Simulation summary

At the transition-state theory on HSE06-D3(BJ)//r2SCAN+rVV10 level, the reaction O-SiH2I* + H2O2 → O-SiHI(OH)* + H2O (oxidant's insertion; following O-H* + SiH2I2 → O-SiH2I* + HI; the grafted Si is bonded to one O of the surface) on (101) surface of α-cristobalite SiO2 with 4.9 Q³ silanols per nm² (1.63 nm² surface cell) (remark: not checked against measurements; a lower path may exist; other bonds change too) shows a log10 of the rate of crossing the barrier in s⁻¹ (from the gas at 1 Torr, per free site, 100 °C) of -3.7, a log10 of the rate of crossing the barrier in s⁻¹ (from the gas at 1 Torr, per free site, 200 °C) of -2.8, a log10 of the rate of crossing the barrier in s⁻¹ (from the gas at 1 Torr, per free site, 300 °C) of -2.1, a log10 of the rate of crossing the barrier in s⁻¹ (from the gas at 1 Torr, per free site, 400 °C) of -1.6, a log10 of the rate constant of crossing the barrier in s⁻¹ (from the adsorbed state, 100 °C) of -0.8 and a log10 of the rate constant of crossing the barrier in s⁻¹ (from the adsorbed state, 200 °C) of 1.9.